Computed values

At the r2SCAN+rVV10 level, TiO2:Ge (rutile, 4 Ge_Ti in 8 f.u.) (single SQS, zero stress, space group Cm) (remark: not checked against measurements) shows a mean bond distance around Ti of 1.944 Å, a shortest Ti–X bond (X = any bonded atom) of 1.912 Å, a Ti effective coordination number of 6, a maximum displacement d_max of Ti from its ideal site of 0.08 Å, a mean bond distance around Ge of 1.900 Å and a shortest Ge–X bond (X = any bonded atom) of 1.880 Å. According to r2SCAN+rVV10, a rutile TiO2 supercell (16 formula units) containing 1 oxygen vacancy and 1 Zn substituting for Ti (lowest-energy config. found, stress = 0, SG Cm) (remark: not checked against measurements) has a mean bond distance around Ti of 1.943 Å, a shortest Ti–X bond (X = any bonded atom) of 1.747 Å, a Ti effective coordination number of 5.7, a maximum displacement d_max of Ti from its ideal site of 0.34 Å, a mean bond distance around Zn of 1.997 Å and a shortest Zn–X bond (X = any bonded atom) of 1.939 Å. At the r2SCAN+rVV10 level, TiO2:Si (rutile, 1 Si_Ti in 16 f.u.) (stress-free, space group Fmmm) (remark: not checked against measurements) shows a mean bond distance around Ti of 1.950 Å, a shortest Ti–X bond (X = any bonded atom) of 1.884 Å, a Ti effective coordination number of 5.9, a maximum displacement d_max of Ti from its ideal site of 0.11 Å, a mean bond distance around Si of 1.810 Å and a shortest Si–X bond (X = any bonded atom) of 1.796 Å. According to r2SCAN+rVV10, a rutile TiO2 supercell (8 formula units) with 1 Y and 1 Ta substituting for Ti atoms (lowest-energy config. found, stress = 0, SG Cm) (remark: not checked against measurements) has a mean bond distance around Ti of 1.943 Å, a shortest Ti–X bond (X = any bonded atom) of 1.821 Å, a Ti effective coordination number of 5.5, a maximum displacement d_max of Ti from its ideal site of 0.28 Å, a mean bond distance around Y of 2.193 Å and a shortest Y–X bond (X = any bonded atom) of 2.161 Å. At the r2SCAN+rVV10 level, TiO2 (anatase, 8 f.u.) with Bi on 1 of the Ti sites and F on 1 of the O sites (lowest-energy config. found, stress = 0, SG Cm) (remark: not checked against measurements) shows a mean bond distance around Ti of 1.938 Å, a Ti effective coordination number of 5.8, a mean bond distance around Bi of 2.295 Å and a Bi effective coordination number of 5.6. According to r2SCAN+rVV10, TiO2 (brookite, 8 f.u.) with Dy-for-Ti substitution (×2) and O vacancy (×1) (lowest in energy of the arrangements tried, relaxed to σ_ij = 0, P-1 space group) (remark: not checked against measurements; the brookite cell is probably only metastable; the brookite cell is partly reconstructed; the brookite cell's phonons weren't tested) has a mean bond distance around Ti of 1.880 Å, a Ti effective coordination number of 4.7, a mean bond distance around Dy of 2.281 Å and a Dy effective coordination number of 6.8. According to r2SCAN+rVV10, a rutile TiO2 supercell (8 formula units) with 1 Sc and 1 Ta substituting for Ti atoms (lowest-energy config. found, stress = 0, SG Cm) (remark: not checked against measurements; functionals give different space groups) has a mean bond distance around Ti of 1.954 Å, a shortest Ti–X bond (X = any bonded atom) of 1.861 Å, a Ti effective coordination number of 5.8, a maximum displacement d_max of Ti from its ideal site of 0.13 Å, a mean bond distance around Sc of 2.072 Å and a shortest Sc–X bond (X = any bonded atom) of 2.062 Å. According to r2SCAN+rVV10, (Al, Li) co-doped rutile TiO2 (1 Ti-site Al and 1 interstitial Li in 8 f.u.) (most stable of the configurations tested, unstressed, P1 space group) (remark: not checked against measurements) has a mean bond distance around Ti of 1.945 Å, a shortest Ti–X bond (X = any bonded atom) of 1.827 Å, a Ti effective coordination number of 5.6, a maximum displacement d_max of Ti from its ideal site of 0.22 Å, a mean bond distance around Al of 1.908 Å and a shortest Al–X bond (X = any bonded atom) of 1.856 Å. According to r2SCAN+rVV10, an anatase TiO2 supercell of 8 formula units with 4 Ti replaced by La and 2 O vacancies (lowest in energy of the arrangements tried, relaxed to σ_ij = 0, P21/c space group) (remark: not checked against measurements; the anatase cell is probably only metastable; the anatase cell is partly reconstructed) has a mean bond distance around Ti of 1.817 Å, a Ti effective coordination number of 4, a mean bond distance around La of 2.419 Å and a La effective coordination number of 6. According to r2SCAN+rVV10, the rutile polymorph of TiO2 ((111)-oriented film under -2% biaxial strain, space group C2/m) (remark: not checked against measurements) has a mean bond distance around Ti of 1.939 Å, a shortest Ti–X bond (X = any bonded atom) of 1.928 Å, a Ti effective coordination number of 6, a maximum displacement d_max of Ti from its ideal site of 0.00 Å and a maximum displacement d_max of O from its ideal site of 0.02 Å. At the r2SCAN+rVV10 level, anatase-phase TiO2 in which 1 La and 1 Ta replace Ti atoms in a cell of 16 formula units (most stable of the configurations tested, unstressed, C2 space group) (remark: not checked against measurements) shows a mean bond distance around Ti of 1.933 Å, a Ti effective coordination number of 5.6, a mean bond distance around Ta of 1.981 Å, a Ta effective coordination number of 5.8, a mean bond distance around La of 2.341 Å and a La effective coordination number of 6. At the r2SCAN+rVV10 level, the rutile polymorph of TiO2 (C2/c phase under (111) epitaxial strain to match WO2) (remark: not checked against measurements) shows a mean bond distance around Ti of 1.937 Å, a shortest Ti–X bond (X = any bonded atom) of 1.822 Å, a Ti effective coordination number of 5.3, a maximum displacement d_max of Ti from its ideal site of 0.27 Å and a maximum displacement d_max of O from its ideal site of 0.07 Å. According to r2SCAN+rVV10, anatase TiO2 with 2 In for Ti and 1 W for Ti in 8 formula units (lowest arrangement found, stress-free, space group P1) (remark: not checked against measurements) has a mean bond distance around Ti of 1.950 Å, a Ti effective coordination number of 5.7, a mean bond distance around In of 2.118 Å, an In effective coordination number of 5.9, a mean bond distance around W of 1.901 Å and a W effective coordination number of 5.8. At the r2SCAN+rVV10 level, the rutile polymorph of TiO2 ((001) film, 25% of the mismatch with RuO2 accommodated elastically, space group P42/mnm) (remark: not checked against measurements) shows a mean bond distance around Ti of 1.950 Å, a shortest Ti–X bond (X = any bonded atom) of 1.946 Å, a Ti effective coordination number of 6, a maximum displacement d_max of Ti from its ideal site of 0.00 Å and a maximum displacement d_max of O from its ideal site of 0.01 Å. At the r2SCAN+rVV10 level, rutile TiO2 with 6 Hf for Ti in 8 formula units (one quasi-random cell, stress-free, space group Cm) (remark: not checked against measurements) shows a mean bond distance around Ti of 1.966 Å, a shortest Ti–X bond (X = any bonded atom) of 1.880 Å, a Ti effective coordination number of 5.6, a maximum displacement d_max of Ti from its ideal site of 0.15 Å, a mean bond distance around Hf of 2.077 Å and a shortest Hf–X bond (X = any bonded atom) of 2.049 Å. According to r2SCAN+rVV10, TiO2 (anatase, 8 f.u.) with Dy on 1 of the Ti sites and F on 1 of the O sites (lowest-energy config. found, stress = 0, SG Cm) (remark: not checked against measurements; the anatase cell is probably only metastable) has a mean bond distance around Ti of 1.937 Å, a shortest Ti–X bond (X = any bonded atom) of 1.856 Å, a Ti effective coordination number of 5.8, a maximum displacement d_max of Ti from its ideal site of 0.28 Å, a mean bond distance around Dy of 2.219 Å and a shortest Dy–X bond (X = any bonded atom) of 2.129 Å. At the r2SCAN+rVV10 level, a rutile TiO2 supercell (8 formula units) containing 1 oxygen vacancy and 2 La substituting for Ti (most energetically favorable configuration examined, (101) film epitaxially constrained to the MoO2 lattice, symmetry P1) (remark: not checked against measurements; the rutile cell is probably only metastable; the rutile cell is partly reconstructed; for one orientation of the dopants) shows a mean bond distance around Ti of 1.879 Å, a shortest Ti–X bond (X = any bonded atom) of 1.720 Å, a Ti effective coordination number of 4.7, a maximum displacement d_max of Ti from its ideal site of 0.79 Å, a mean bond distance around La of 2.422 Å and a shortest La–X bond (X = any bonded atom) of 2.311 Å. At the r2SCAN+rVV10 level, anatase TiO2 with 2 V for Ti and 2 N for O in 8 formula units (lowest arrangement found, stress-free, space group P21) (remark: not checked against measurements) shows a mean bond distance around Ti of 1.944 Å, a Ti effective coordination number of 5.8, a mean bond distance around V of 1.814 Å and a V effective coordination number of 4.3. At the r2SCAN+rVV10 level, TiO2:Ge (rutile, 1 Ge_Ti in 8 f.u.) ((110)-oriented film under +2% biaxial strain, space group C2/m) (remark: not checked against measurements; for one orientation of the dopants) shows a mean bond distance around Ti of 1.958 Å, a shortest Ti–X bond (X = any bonded atom) of 1.840 Å, a Ti effective coordination number of 5.7, a maximum displacement d_max of Ti from its ideal site of 0.18 Å, a mean bond distance around Ge of 1.920 Å and a shortest Ge–X bond (X = any bonded atom) of 1.896 Å. According to r2SCAN+rVV10, α-PbO2-type TiO2 with 2 N for O and 1 O vacancy in 16 formula units (most stable of the configurations tested, unstressed, P1 space group) (remark: not checked against measurements; the α-PbO2-type cell's phonons weren't tested) has a mean bond distance around Ti of 1.939 Å and a Ti effective coordination number of 5.4. According to r2SCAN+rVV10, α-PbO2-type TiO2 with 2 Sc substituted for Ti and 1 O vacancy per 16 formula units (most stable of the configurations tested, unstressed, P1 space group) (remark: not checked against measurements; the α-PbO2-type cell's phonons weren't tested) has a mean bond distance around Ti of 1.928 Å, a Ti effective coordination number of 5.3, a mean bond distance around Sc of 2.103 Å and a Sc effective coordination number of 5.8. According to r2SCAN+rVV10, the rutile polymorph of TiO2 ((110) film strained 50% of the way to the lattice of MoO2, space group Imma) (remark: not checked against measurements) has a mean bond distance around Ti of 1.941 Å, a shortest Ti–X bond (X = any bonded atom) of 1.856 Å, a Ti effective coordination number of 5.7, a maximum displacement d_max of Ti from its ideal site of 0.14 Å and a maximum displacement d_max of O from its ideal site of 0.01 Å. According to r2SCAN+rVV10, brookite TiO2 with 1 Al for Ti and 1 Cl for O in 8 formula units (most stable of the configurations tested, unstressed, P1 space group) (remark: not checked against measurements; the brookite cell's phonons weren't tested) has a mean bond distance around Ti of 1.931 Å, a Ti effective coordination number of 5.3, a mean bond distance around Al of 1.894 Å and an Al effective coordination number of 5.2. At the r2SCAN+rVV10 level, anatase-phase TiO2 with 2 Y substituted for Ti and 1 O atom removed in a cell of 8 formula units (most stable of the configurations tested, unstressed, P1 space group) (remark: not checked against measurements; the anatase cell is probably only metastable; the anatase cell is partly reconstructed) shows a mean bond distance around Ti of 1.900 Å, a Ti effective coordination number of 4.9, a mean bond distance around Y of 2.266 Å and an Y effective coordination number of 6.4. At the r2SCAN+rVV10 level, TiO2:Al,Cl (rutile, 2 Al_Ti + 2 Cl_O in 8 f.u.) (lowest-energy config. found, stress = 0, SG Cm) (remark: not checked against measurements) shows a mean bond distance around Ti of 1.917 Å, a shortest Ti–X bond (X = any bonded atom) of 1.750 Å, a Ti effective coordination number of 4.9, a maximum displacement d_max of Ti from its ideal site of 0.52 Å, a mean bond distance around Al of 1.901 Å and a shortest Al–X bond (X = any bonded atom) of 1.812 Å. According to r2SCAN+rVV10, the rutile polymorph of TiO2 (P42/mnm phase under (001) epitaxial strain to match IrO2) (remark: not checked against measurements) has a mean bond distance around Ti of 1.939 Å, a shortest Ti–X bond (X = any bonded atom) of 1.923 Å, a Ti effective coordination number of 6, a maximum displacement d_max of Ti from its ideal site of 0.00 Å and a maximum displacement d_max of O from its ideal site of 0.01 Å. At the r2SCAN+rVV10 level, rutile TiO2 with 1 Ge for Ti in 16 formula units (stress-free, space group Fmmm) (remark: not checked against measurements) shows a mean bond distance around Ti of 1.952 Å, a shortest Ti–X bond (X = any bonded atom) of 1.889 Å, a Ti effective coordination number of 6, a maximum displacement d_max of Ti from its ideal site of 0.07 Å, a mean bond distance around Ge of 1.900 Å and a shortest Ge–X bond (X = any bonded atom) of 1.892 Å. According to r2SCAN+rVV10, an anatase TiO2 supercell of 16 formula units with 1 Ti replaced by Al and 1 Li added interstitially (most stable of the configurations tested, unstressed, C2 space group) (remark: not checked against measurements) has a mean bond distance around Ti of 1.946 Å, a Ti effective coordination number of 5.9, a mean bond distance around Al of 1.909 Å, an Al effective coordination number of 6, a mean bond distance around Li of 1.876 Å and a Li effective coordination number of 4. At the r2SCAN+rVV10 level, an anatase TiO2 supercell of 8 formula units with 1 Ti replaced by In and 1 H added interstitially (lowest-energy config. found, stress = 0, SG Cm) (remark: not checked against measurements) shows a mean bond distance around Ti of 1.942 Å, a shortest Ti–X bond (X = any bonded atom) of 1.839 Å, a Ti effective coordination number of 5.7, a maximum displacement d_max of Ti from its ideal site of 0.15 Å, a mean bond distance around In of 2.117 Å and a shortest In–X bond (X = any bonded atom) of 2.046 Å. At the r2SCAN+rVV10 level, anatase-phase TiO2 in which 1 Ca and 2 Ta replace Ti atoms in a cell of 16 formula units (most stable of the configurations tested, unstressed, P1 space group) (remark: not checked against measurements) shows a mean bond distance around Ti of 1.948 Å, a Ti effective coordination number of 5.8, a mean bond distance around Ca of 2.180 Å, a Ca effective coordination number of 5.7, a mean bond distance around Ta of 1.962 Å and a Ta effective coordination number of 5.8. According to r2SCAN+rVV10, TiO2:Zr (rutile, 2 Zr_Ti in 8 f.u.) (one SQS realization, zero-stress geometry, s.g. P1) (remark: not checked against measurements) has a mean bond distance around Ti of 1.957 Å, a shortest Ti–X bond (X = any bonded atom) of 1.881 Å, a Ti effective coordination number of 5.8, a maximum displacement d_max of Ti from its ideal site of 0.14 Å, a mean bond distance around Zr of 2.076 Å and a shortest Zr–X bond (X = any bonded atom) of 2.038 Å. According to r2SCAN+rVV10, Be-doped rutile TiO2 (1 Be on Ti sites and 1 on interstitial sites per 8 f.u.) (most stable of the configurations tested, unstressed, P1 space group) (remark: not checked against measurements; the rutile cell is partly reconstructed) has a mean bond distance around Ti of 1.948 Å, a shortest Ti–X bond (X = any bonded atom) of 1.851 Å, a Ti effective coordination number of 5.7, a maximum displacement d_max of Ti from its ideal site of 0.17 Å, a mean bond distance around Be of 1.632 Å and a shortest Be–X bond (X = any bonded atom) of 1.577 Å.